Calculated properties

According to rev-vdW-DF2, W2TiMoS8 in P3m1 (under biaxial strain of +0.8% in the (0001) plane) has a strain energy per atom of 1.893 meV/atom and a mean in-plane normal stress in the tension-positive convention of 2.052 GPa.

At the r2SCAN meta-GGA level, TiVCr2N4 in Pmm2 (at 4.5 GPa) shows an average volume per atom of 9.0 Å3/atom.

According to r2SCAN meta-GGA, BeMg4S5 in R3m has a crystal density of 2.114 g/cm3, a mean nearest-neighbour distance of 2.340 Å, a cell parameter a of 3.882 Å, a c-axis lattice parameter of 48.11 Å and an avg. NN distance at the Mg site (4 neighbors) of 2.420 Å.

According to PET-OMAD-S (machine-learned potential), Al7P2AsSb4 in R3m has an elastic constant C44 of 26.81 GPa, a Poisson's ratio νH in the Hill approximation of 0.285, an empirically estimated Vickers hardness of 4.474 GPa, a polycrystalline longitudinal sound velocity of 5.107 km/s, a polycrystalline transverse sound velocity of 2.801 km/s and an elastic Debye temperature θD of 315.8 K.

According to r2SCAN meta-GGA, Fe7Al in I4/mmm has a calculated bandgap energy of 0.00 eV.

At the rev-vdW-DF2 level, C14H4Se12 in P21 (on the lattice of C14H4S12) shows a directionally averaged hole effective mass (harmonic mean) of 0.972 m0.

At the HSE06+D3 level, C14H14N4O6 in P-1 (ε = +2.4% along [010], all other strain components zero) shows a calculated smallest direct gap of 3.476 eV, a strain energy per atom of 0.682 meV/atom and an axial stress under uniaxial loading (tensile positive) of 1.446 GPa.

According to PET-MAD-S 1.6 (machine-learned potential), CuSiNS in R3m has a formation energy of 0.44 eV/atom.